EuSnNP (P3m1) was studied in DFT-PBE, where its enthalpy of formation equals 0.0 eV per atom.